DFT results

[DFT-HSE06] RbCuSe [P6_3/mmc]: calculated E_g^dir = 1.351 eV
[LC-ωPBE] Na2CdSiS4 [I-42m]: calculated E_g^dir = 8.732 eV
[SCAN0] BaGa2B2Se7 [R32]: calculated E_g^dir = 2.990 eV
[DFT-HSE06] CsGeSbCl6 [P312], on the lattice of CsGeSbBr6: calculated E_g^dir = 3.574 eV